We ran DFT (r2SCAN) on monoclinic CoPd2RuGe8 (space group C2, monoclinic) and found that its Ru-site bond length averaged over the 9 nearest neighbours is 2.604 angstrom.